Relaxed structures from a DFT study of a free-standing (101) film of 6 cation layers cut from tetragonal (P42/nmc) Hf0.5Zr0.5O2; indexed on a 3.6 × 3.6 × 5.2 Å cell, Hf and Zr in alternate planes, bare, doped with 2 N for O and 1 O vacancy per 45 Å² cell

They can include metastable forms, forms that only their symmetry keeps from distorting, and reference structures, such as a clean host or a free molecule. Many lattices were held, and may come from another functional. Learned potentials proposed many of the starting structures, and made any amorphous part.

A film (12 Hf, 2 N, 45 O and 12 Zr atoms), relaxed in r2SCAN+rVV10:
71
Lattice="7.1594 0 0 3.5797 6.2971 0 0 0 30.5" pbc="T T F"
O 7.161 1.067 7.009
O 3.581 0.445 7.335
O 5.491 3.745 7.296
O 8.832 3.745 7.294
Zr 1.707 1.543 8.035
Zr 5.459 1.543 8.035
Hf 3.582 4.54 8.014
Hf 7.163 4.8 8.009
O 3.582 2.64 8.616
O 9.256 5.849 8.645
O 5.065 5.85 8.646
O 7.162 2.621 9.017
O 7.161 5.154 10.073
O 3.581 4.561 10.214
O 2.049 1.412 10.266
O 5.117 1.413 10.265
Hf 3.582 2.616 10.841
Zr 5.295 5.661 10.906
Zr 9.027 5.661 10.907
Hf 7.161 2.455 11.03
O 7.161 0.479 11.384
O 5.514 3.609 11.584
O 8.807 3.609 11.585
O 3.581 2.198 12.78
N 5.455 5.889 12.996
N 8.867 5.89 12.996
O 7.159 2.35 13.135
Hf 7.162 0.341 13.736
Zr 5.42 3.636 13.8
Zr 8.901 3.636 13.801
Hf 3.581 0.452 13.959
O 3.58 4.436 14.304
O 7.161 4.503 14.504
O 1.939 1.757 14.731
O 5.219 1.758 14.733
O 7.159 0.285 15.796
O 3.579 0.276 16.013
O 5.358 3.904 16.157
O 8.961 3.903 16.157
Zr 1.804 1.568 16.771
Zr 5.354 1.568 16.771
Hf 7.16 4.679 16.785
Hf 3.58 4.752 16.804
O 7.159 2.447 17.35
O 3.579 2.48 17.381
O 5.29 5.99 17.664
O 9.027 5.989 17.664
O 7.16 4.577 18.844
O 3.58 4.563 18.875
O 1.789 1.822 19.123
O 5.367 1.821 19.123
Hf 3.578 2.681 19.7
Hf 7.158 2.686 19.707
Zr 5.36 5.801 19.752
Zr 8.953 5.801 19.752
O 3.576 0.405 20.352
O 7.156 0.42 20.355
O 5.384 3.908 20.594
O 8.938 3.908 20.595
O 3.583 2.525 21.749
O 7.162 2.522 21.753
O 5.362 6.062 21.986
O 8.948 6.062 21.986
Hf 3.572 0.642 22.548
Hf 7.151 0.645 22.555
Zr 5.37 3.701 22.679
Zr 8.95 3.702 22.679
O 3.578 4.675 23.298
O 7.158 4.679 23.295
O 1.799 1.805 23.49
O 5.378 1.805 23.491
